Calculated properties

Within r2SCAN+SOC, the Pd₅Pt (010) surface (No. 12) (4.1 Å film) (remark: doubtful: it includes the strain energy of another functional's geometry) is found to have an E_surf of 1.82 J/m².
Within r2SCAN+D3(BJ)-ATM, the Al₄AsInSb₄ (112̄0) surface (No. 160) (8.7 Å film) is found to have an E_surf of 0.65 J/m².